DFT results

a fit to the RPA's screening (on r2SCAN's bands) run on Au1 F30 Li1 Si4 Zn4 (space group P-1, triclinic) finished: inverse range of the screening = 1.41 Å⁻¹
a fit to the RPA's screening (on r2SCAN's bands) run on Ga1 Na1 O2 (space group Pnma, orthorhombic) finished: inverse range of the screening = 1.40 Å⁻¹
a fit to the RPA's screening (on r2SCAN's bands) run on Bi2 Ca1 S4 (space group R-3m, rhombohedral) finished: inverse range of the screening = 1.22 Å⁻¹
a fit to the RPA's screening (on r2SCAN's bands) run on As6 Ca1 O24 Th4 (space group I-4m2, tetragonal) finished: inverse range of the screening = 1.35 Å⁻¹
a fit to the RPA's screening (on r2SCAN's bands) run on Al1 Li1 S2 (space group I-42d, tetragonal) finished: inverse range of the screening = 1.22 Å⁻¹
a fit to the RPA's screening (on r2SCAN's bands) run on Pb2Bi2Cu2O4TeSe (space group Pmma) finished: inverse range of the screening = 1.27 Å⁻¹